DFT results

We ran ωB97M-V/SMD//B3LYP-D4 on the aqueous cleavage of the Si-O bond of Si(OH)3-OSi(OH)2F (a cluster model of SiO2) by water (helped by H3PO4) (3 further explicit waters, etchant at 1 mol/L, associative path) (remark: this method missed its lab check) and found that its ΔG‡ component at 25 °C from the electronic energy in vacuum is -46.0 kJ mol⁻¹, its continuum solvation term of the activation Gibbs energy ΔG‡ at 25 °C is 46.8 kJ mol⁻¹, its ΔZPE term of the free-energy barrier ΔG‡ at 25 °C is 2.2 kJ mol⁻¹, its thermal enthalpy component of the free energy barrier at 25 °C is -5.7 kJ mol⁻¹ and its contribution of the entropy of activation to ΔG‡ at 25 °C (−TΔS‡) is 69.6 kJ mol⁻¹. When H3PO4-assisted hydrolysis of the Ge-H bond in Ge(SiH3)3-H, a SiGe cluster model, in water (3 additional explicit water molecules, 1 M etchant, direct pathway without adduct formation) is calculated with ωB97M-V/SMD//B3LYP-D4 (remark: this method missed its lab check; ωB97M-V's barriers for Ge and SiGe are far above those from measured etch rates), the ΔG‡ component at 25 °C from the electronic energy in vacuum is 66.1 kJ mol⁻¹, the continuum solvation term of the activation Gibbs energy ΔG‡ at 25 °C is 32.3 kJ mol⁻¹, the ΔZPE term of the free-energy barrier ΔG‡ at 25 °C is -3.2 kJ mol⁻¹, the thermal enthalpy component of the free energy barrier at 25 °C is 1.2 kJ mol⁻¹ and the contribution of the entropy of activation to ΔG‡ at 25 °C (−TΔS‡) is 53.9 kJ mol⁻¹. When HF-mediated Ga–As bond scission in the GaAs model cluster Ga(OH)2(H2O)-AsH2 in water (1 extra explicit water, etchant concentration 1 mol dm⁻³, route on which the metal binds the new group first) is calculated with ωB97M-V/SMD//B3LYP-D4 (remark: this method missed its lab check; the metal has fewer neighbors than in many solids, so may react far more easily than its film; the metal may hold too few waters; ωB97M-V's barriers on metals are below measured ones), the ΔG‡ component at 25 °C from the electronic energy in vacuum is 132.3 kJ mol⁻¹, the continuum solvation term of the activation Gibbs energy ΔG‡ at 25 °C is -44.7 kJ mol⁻¹, the ΔZPE term of the free-energy barrier ΔG‡ at 25 °C is -14.0 kJ mol⁻¹, the thermal enthalpy component of the free energy barrier at 25 °C is -1.8 kJ mol⁻¹ and the contribution of the entropy of activation to ΔG‡ at 25 °C (−TΔS‡) is 3.9 kJ mol⁻¹. When the aqueous cleavage of the Si-H bond of Si(SiH3)2(OH)-H (a cluster model of silicon) by NH2O⁻ (3 further explicit waters, etchant at 1 mol/L, associative path) is calculated with ωB97M-V/SMD//B3LYP-D4 (remark: this method missed its lab check), the ΔG‡ component at 25 °C from the electronic energy in vacuum is 88.5 kJ mol⁻¹, the continuum solvation term of the activation Gibbs energy ΔG‡ at 25 °C is -23.6 kJ mol⁻¹, the ΔZPE term of the free-energy barrier ΔG‡ at 25 °C is -16.8 kJ mol⁻¹, the thermal enthalpy component of the free energy barrier at 25 °C is -2.3 kJ mol⁻¹ and the contribution of the entropy of activation to ΔG‡ at 25 °C (−TΔS‡) is 8.1 kJ mol⁻¹. We ran ωB97M-V/SMD//B3LYP-D4 on the aqueous cleavage of the Si-O bond of Si(OH)2F-OSi(OH)3 (a cluster model of SiO2) by HF2⁻ (3 further explicit waters, etchant at 1 mol/L, associative path) (remark: this method missed its lab check) and found that its ΔG‡ component at 25 °C from the electronic energy in vacuum is 81.1 kJ mol⁻¹, its continuum solvation term of the activation Gibbs energy ΔG‡ at 25 °C is -47.2 kJ mol⁻¹, its ΔZPE term of the free-energy barrier ΔG‡ at 25 °C is 4.0 kJ mol⁻¹ and its contribution of the entropy of activation to ΔG‡ at 25 °C (−TΔS‡) is 4.2 kJ mol⁻¹. We ran ωB97M-V/SMD//B3LYP-D4 on aqueous peracetic acid oxidizing the Si-Si bond of the SiGe model cluster SiF3-Si(GeH3)3 (3 extra explicit H2O, [etchant] = 1 M, multistep oxidation pathway) (remark: this method missed its lab check) and found that its ΔG‡ component at 25 °C from the electronic energy in vacuum is 27.6 kJ mol⁻¹, its continuum solvation term of the activation Gibbs energy ΔG‡ at 25 °C is -40.2 kJ mol⁻¹, its ΔZPE term of the free-energy barrier ΔG‡ at 25 °C is 1.9 kJ mol⁻¹, its thermal enthalpy component of the free energy barrier at 25 °C is 0.0 kJ mol⁻¹ and its contribution of the entropy of activation to ΔG‡ at 25 °C (−TΔS‡) is 58.7 kJ mol⁻¹. When the aqueous reaction of the HF2⁻ ion with GeF3-NH2 (a model cluster for the oxidised surface of germanium nitride) that breaks the Ge–N bond (3 extra explicit H2O, [etchant] = 1 M, associative pathway) is calculated with ωB97M-V/SMD//B3LYP-D4 (remark: this method missed its lab check; another path, with a much lower barrier, may be taken instead), the ΔG‡ component at 25 °C from the electronic energy in vacuum is 42.1 kJ mol⁻¹, the continuum solvation term of the activation Gibbs energy ΔG‡ at 25 °C is 41.9 kJ mol⁻¹, the ΔZPE term of the free-energy barrier ΔG‡ at 25 °C is -8.2 kJ mol⁻¹, the thermal enthalpy component of the free energy barrier at 25 °C is 3.0 kJ mol⁻¹ and the contribution of the entropy of activation to ΔG‡ at 25 °C (−TΔS‡) is -10.0 kJ mol⁻¹. When Ge–Ge bond oxidation in GeH2(GeH3)-GeH3 (a germanium cluster model) by H2O2 in aqueous solution (extra explicit H2O: 4, etchant: 1 mol/L, mechanism: one-step oxidation) is calculated with ωB97M-V/SMD//B3LYP-D4 (remark: this method missed its lab check; ωB97M-V's barriers for Ge and SiGe are far above those from measured etch rates), the ΔG‡ component at 25 °C from the electronic energy in vacuum is 109.9 kJ mol⁻¹, the continuum solvation term of the activation Gibbs energy ΔG‡ at 25 °C is 5.7 kJ mol⁻¹, the ΔZPE term of the free-energy barrier ΔG‡ at 25 °C is -0.7 kJ mol⁻¹, the thermal enthalpy component of the free energy barrier at 25 °C is 0.9 kJ mol⁻¹ and the contribution of the entropy of activation to ΔG‡ at 25 °C (−TΔS‡) is 50.4 kJ mol⁻¹. We ran ωB97M-V/SMD//B3LYP-D4 on aqueous Si-O scission with H2PO4⁻ as the etching species (Si(OSiH3)3-OSiH3 cluster for SiO2) (3 extra explicit H2O, [etchant] = 1 M, associative pathway) (remark: this method missed its lab check) and found that its ΔG‡ component at 25 °C from the electronic energy in vacuum is -133.7 kJ mol⁻¹, its continuum solvation term of the activation Gibbs energy ΔG‡ at 25 °C is 121.2 kJ mol⁻¹, its ΔZPE term of the free-energy barrier ΔG‡ at 25 °C is 2.8 kJ mol⁻¹, its thermal enthalpy component of the free energy barrier at 25 °C is -4.4 kJ mol⁻¹ and its contribution of the entropy of activation to ΔG‡ at 25 °C (−TΔS‡) is 73.7 kJ mol⁻¹. When NH3-promoted aqueous Ge-Ge hydrolysis in germanium modeled as the GeH2(OH)-GeH3 cluster (3 extra explicit H2O, [etchant] = 1 M, associative pathway) is calculated with ωB97M-V/SMD//B3LYP-D4 (remark: this method missed its lab check; ωB97M-V's barriers for Ge and SiGe are far above those from measured etch rates), the ΔG‡ component at 25 °C from the electronic energy in vacuum is 65.9 kJ mol⁻¹, the continuum solvation term of the activation Gibbs energy ΔG‡ at 25 °C is 0.2 kJ mol⁻¹, the ΔZPE term of the free-energy barrier ΔG‡ at 25 °C is -3.0 kJ mol⁻¹, the thermal enthalpy component of the free energy barrier at 25 °C is -2.1 kJ mol⁻¹ and the contribution of the entropy of activation to ΔG‡ at 25 °C (−TΔS‡) is 56.0 kJ mol⁻¹. When Ge-Si bond oxidation by H2O2 + NH3 in water (SiGe, cluster model Ge(OH)3-SiH3) (multi-step oxidation pathway, 3 extra explicit waters, 1 mol L⁻¹ pre-associated etchant) is calculated with ωB97M-V/SMD//B3LYP-D4 (remark: this method missed its lab check; ωB97M-V's barriers for Ge and SiGe are far above those from measured etch rates), the ΔG‡ component at 25 °C from the electronic energy in vacuum is 116.0 kJ mol⁻¹, the continuum solvation term of the activation Gibbs energy ΔG‡ at 25 °C is -43.4 kJ mol⁻¹, the ΔZPE term of the free-energy barrier ΔG‡ at 25 °C is -7.4 kJ mol⁻¹, the thermal enthalpy component of the free energy barrier at 25 °C is 1.3 kJ mol⁻¹ and the contribution of the entropy of activation to ΔG‡ at 25 °C (−TΔS‡) is -2.0 kJ mol⁻¹. We ran ωB97M-V/SMD//B3LYP-D4 on the aqueous reaction of HF2⁻ and NH4⁺ with Si(NH2)2F-NHSiH3 (a model cluster for Si3N4) that breaks the Si–N bond (associative mechanism, 3 additional explicit waters, preformed etchant complex at 1 mol/L) (remark: this method missed its lab check; probably overstates the barrier, as another protonated group would leave first; another path, with a much lower barrier, may be taken instead; ωB97M-V's Si-N barriers are far below those from measured etch rates) and found that its ΔG‡ component at 25 °C from the electronic energy in vacuum is -3.7 kJ mol⁻¹, its continuum solvation term of the activation Gibbs energy ΔG‡ at 25 °C is 49.8 kJ mol⁻¹, its ΔZPE term of the free-energy barrier ΔG‡ at 25 °C is -10.0 kJ mol⁻¹, its thermal enthalpy component of the free energy barrier at 25 °C is -4.6 kJ mol⁻¹ and its contribution of the entropy of activation to ΔG‡ at 25 °C (−TΔS‡) is 12.2 kJ mol⁻¹. We ran ωB97M-V/SMD//B3LYP-D4 on Si–H oxidation in SiH(SiH3)2–H (Si model cluster) by HO2⁻(aq) (stepwise oxidation, etchant concentration 1 mol/L, no extra explicit H2O) (remark: this method missed its lab check; probably too high, as this functional overestimates saddles with a long O-O bond; with so few waters the barrier may be far off) and found that its ΔG‡ component at 25 °C from the electronic energy in vacuum is 78.8 kJ mol⁻¹, its continuum solvation term of the activation Gibbs energy ΔG‡ at 25 °C is -5.6 kJ mol⁻¹, its ΔZPE term of the free-energy barrier ΔG‡ at 25 °C is -7.9 kJ mol⁻¹, its thermal enthalpy component of the free energy barrier at 25 °C is 0.1 kJ mol⁻¹ and its contribution of the entropy of activation to ΔG‡ at 25 °C (−TΔS‡) is -1.5 kJ mol⁻¹. We ran ωB97M-V/SMD//B3LYP-D4 on the aqueous cleavage of the Ge-H bond of Ge(GeH3)3-H (a cluster model of germanium) by acid hydrolysis with H3O⁺ (3 further explicit waters, etchant at 1 mol/L, direct path with no adduct) (remark: this method missed its lab check; ωB97M-V's barriers for Ge and SiGe are far above those from measured etch rates) and found that its ΔG‡ component at 25 °C from the electronic energy in vacuum is 65.3 kJ mol⁻¹, its continuum solvation term of the activation Gibbs energy ΔG‡ at 25 °C is 21.3 kJ mol⁻¹, its ΔZPE term of the free-energy barrier ΔG‡ at 25 °C is 0.6 kJ mol⁻¹, its thermal enthalpy component of the free energy barrier at 25 °C is -0.3 kJ mol⁻¹ and its contribution of the entropy of activation to ΔG‡ at 25 °C (−TΔS‡) is 56.4 kJ mol⁻¹. We ran ωB97M-V/SMD//B3LYP-D4 on the aqueous cleavage of the In-O bond of In(OH)2(H2O)-OGa(OH)2(H2O) (a cluster model of an oxide of In, Ga, Zn or Sn, such as IGZO or ITO) by H2O2 (keeping its O-O bond) (3 further explicit waters, etchant at 1 mol/L, a path on which the metal first binds the new group) (remark: this method missed its lab check; the metal has fewer neighbors than in many solids, so may react far more easily than its film; the metal may hold too few waters; ωB97M-V's barriers on metals are below measured ones; forms with a further bridge, which can be much lower, were left out) and found that its ΔG‡ component at 25 °C from the electronic energy in vacuum is 48.5 kJ mol⁻¹, its continuum solvation term of the activation Gibbs energy ΔG‡ at 25 °C is -1.1 kJ mol⁻¹, its ΔZPE term of the free-energy barrier ΔG‡ at 25 °C is -6.4 kJ mol⁻¹, its thermal enthalpy component of the free energy barrier at 25 °C is 1.6 kJ mol⁻¹ and its contribution of the entropy of activation to ΔG‡ at 25 °C (−TΔS‡) is -3.4 kJ mol⁻¹. When the aqueous cleavage of the Si-C bond of SiF3-CH=CH2 (a cluster model of a low-k film, as made or after a plasma) by F⁻ (3 extra explicit H2O, [etchant] = 1 M, associative pathway) is calculated with ωB97M-V/SMD//B3LYP-D4 (remark: this method missed its lab check), the ΔG‡ component at 25 °C from the electronic energy in vacuum is 129.9 kJ mol⁻¹, the continuum solvation term of the activation Gibbs energy ΔG‡ at 25 °C is -15.2 kJ mol⁻¹, the ΔZPE term of the free-energy barrier ΔG‡ at 25 °C is -8.6 kJ mol⁻¹, the thermal enthalpy component of the free energy barrier at 25 °C is -5.3 kJ mol⁻¹ and the contribution of the entropy of activation to ΔG‡ at 25 °C (−TΔS‡) is 12.2 kJ mol⁻¹.